Calculated properties

rhombohedral Y₄HfN₅ (R3̄m) by DFT (r2SCAN) → enthalpy of formation -1.97 eV/atom
monoclinic Ni₃PtSi₄ (P2₁/m) by DFT (r2SCAN) → average volume per atom 12.7 Å³/atom